Calculated properties

Q: What does r2SCAN+rVV10 give for hexagonal AuScSi [P-6m2, #187]?
A: The total solar absorptance of a smooth, flat surface is 47 %, the quasi-static Q_LSPR (−ε1/ε2) at 633 nm is 0.00, the reflectance R at λ = 633 nm is 51 %, the T_vis (daylight, 10 nm thick film) is 25 %, the difference in reflectivity between polarization directions at a wavelength of 633 nm is 24 points and the avg. imaginary dielectric constant from band-to-band transitions (800–2500 nm) is 20.1.

Q: What does r2SCAN give for orthorhombic Sn2CuBa [Cmcm, #63]?
A: The total solar absorptance of a smooth, flat surface is 47 %, the quasi-static Q_LSPR (−ε1/ε2) at 633 nm is 0.00, the reflectance R at λ = 633 nm is 49 % and the T_vis (daylight, 10 nm thick film) is 32 %.

Q: What does r2SCAN give for orthorhombic In4NiCa [Cmcm, #63]?
A: The total solar absorptance of a smooth, flat surface is 32 %, the quasi-static Q_LSPR (−ε1/ε2) at 633 nm is 0.48, the reflectance R at λ = 633 nm is 66 %, the T_vis (daylight, 10 nm thick film) is 20 %, the difference in reflectivity between polarization directions at a wavelength of 633 nm is 4 points and the avg. imaginary dielectric constant from band-to-band transitions (800–2500 nm) is 42.4.

Q: What does r2SCAN give for tetragonal ordered Mg0.6Cd0.4 [P4/mbm, #127]?
A: The total solar absorptance of a smooth, flat surface is 13 %, the quasi-static Q_LSPR (−ε1/ε2) at 250 nm is 4.70, the reflectance R at λ = 250 nm is 85 % and the T_vis (daylight, 10 nm thick film) is 21 %.

Q: What does r2SCAN+rVV10 give for ThSbN [P4/nmm]?
A: The total solar absorptance of a smooth, flat surface is 44 %, the quasi-static Q_LSPR (−ε1/ε2) at 633 nm is 0.30 and the reflectance R at λ = 633 nm is 59 %.

Q: What does r2SCAN give for orthorhombic NiCaSi [Pnma, #62]?
A: The total solar absorptance of a smooth, flat surface is 45 %, the quasi-static Q_LSPR (−ε1/ε2) at 633 nm is 0.05, the reflectance R at λ = 633 nm is 40 %, the T_vis (daylight, 10 nm thick film) is 42 %, the difference in reflectivity between polarization directions at a wavelength of 633 nm is 11 points and the red-green coordinate a* minus yellow-blue coordinate b* is 4.

Task: estimate the r2SCAN result for tetragonal Ga2ZnMg2 [I4/mmm, #139].
Answer: total solar absorptance of a smooth, flat surface 13 %, quasi-static Q_LSPR (−ε1/ε2) at 250 nm 4.76, reflectance R at λ = 250 nm 87 %, T_vis (daylight, 10 nm thick film) 11 % and difference in reflectivity between polarization directions at a wavelength of 250 nm 0 points

Q: What does r2SCAN give for tetragonal TaSi2 [I4/mmm, #139]?
A: The total solar absorptance of a smooth, flat surface is 47 %, the quasi-static Q_LSPR (−ε1/ε2) at 633 nm is 0.00, the reflectance R at λ = 633 nm is 48 %, the difference in reflectivity between polarization directions at a wavelength of 633 nm is 11 points and the plasma frequency anisotropy ωp,mid/ωp,max along the principal axes is 1.